At the r²SCAN+rVV10 level, the neutral tantalum self-interstitial (Ta_i) in Ta2Mo2Se5Te3 (#156) (36-atom supercell) shows a maximum displacement of a host atom from its unrelaxed position of 2.089 Å. At the r2SCAN level, a neutral P vacancy in BiP (P2/m) (32-atom cell) shows a maximum displacement of a host atom from its unrelaxed position of 0.684 Å. At the r2SCAN level, a neutral thallium antisite on the sulfur site (Tl_S) in chalcopyrite CuTlS2 (32-atom supercell) shows a maximum displacement of a host atom from its unrelaxed position of 0.746 Å. According to r2SCAN, a neutral niobium vacancy defect (Vac_Nb) in Zr3NbCu2 (#123) (24-atom supercell) has a maximum displacement of a host atom from its unrelaxed position of 0.081 Å. According to r2SCAN, a neutral H interstitial in RuCoCu2Al6 (P3m1) (30-atom cell) has a maximum displacement of a host atom from its unrelaxed position of 0.135 Å. According to r2SCAN, a neutral Ga interstitial in Ca2AuGa (Fm-3m) (32-atom cell) has a maximum displacement of a host atom from its unrelaxed position of 1.294 Å. At the HSE06 level, a neutral S vacancy (site 6 of 6) in Li2In2SiS6 (Cc) (44-atom cell) shows a maximum displacement of a host atom from its unrelaxed position of 0.518 Å. At the r2SCAN level, a neutral Ti interstitial in Ti4N3 (Cmmm) (28-atom cell) shows a maximum displacement of a host atom from its unrelaxed position of 0.513 Å. At the rev-vdW-DF2 level, the neutral hydrogen interstitial (H_i) in ordered InSe0.75S0.25 (#156) (32-atom supercell) shows a maximum displacement of a host atom from its unrelaxed position of 0.465 Å. At the r2SCAN level, a neutral nitrogen vacancy defect (Vac_N) (site 1 of 5) in ordered In0.8Al0.2N (#8) (30-atom supercell) shows a maximum displacement of a host atom from its unrelaxed position of 0.277 Å. According to PBEsol, a neutral O vacancy (site 2 of 4) in ZrVSi2O7 (C2) (33-atom cell) has a maximum displacement of a host atom from its unrelaxed position of 0.276 Å. At the r2SCAN level, a neutral Fe interstitial in Y3Fe2Ge7 (P2/m) (24-atom cell) shows a maximum displacement of a host atom from its unrelaxed position of 0.343 Å.